First-principles data

rev-vdW-DF2 gives P4SO7 (#2) an electron effective mass m* of 1.52 m₀.